When MnPTe3 (space group R-3) is calculated with r²SCAN+rVV10, the theoretical band gap Eg is 0.00 eV.

When AlB2-type VB2 is calculated with r2SCAN, the density of states within about 0.2 eV of the Fermi energy is 0.380 states/eV per atom and the average electron speed at the Fermi level is 5.137 10⁵ m/s.

When Zr5CuPb3 (space group P6_3/mcm, #193) (at 2 gigapascals) is calculated with MACE-MPA-0 (machine-learned potential), the atomic volume is 21.9 Å3/atom.

When Si3C (space group R3m, #160) (at 20 gigapascals) is calculated with PBEsol, the relative change in volume ΔV/V0 is -15.83 %.

We ran r²SCAN+D3(BJ) on 2H-SnS2 ((0001) in-plane biaxial strain of -2.4%) and found that its E_strain is 14.64 meV atom⁻¹ and its avg. in-plane stress (+ = tension) is -4.351 GPa.

We ran PBEsol on pyrochlore Y2Hf2O7 (space group Fd-3m, #227) (at 4 gigapascals) and found that its theoretical minimum direct energy gap is 3.103 eV.

As measured, Li8ZrO6 (R-3) has a formation enthalpy of -3564.8 kJ/mol (298 K). We ran SevenNet-l3i5+D3(BJ) (machine-learned potential) on Li8ZrO6 (space group R-3) and found that its heat of formation is -2.31 eV/atom.

We ran PBEsol on HfZr3O8 (space group C2/m, #12) (under uniaxial strain of -1.5% in the [010] direction) and found that its maximum distance from O to its first-shell neighbors is 2.104 Å and its mean ε_trans is 0.511 %.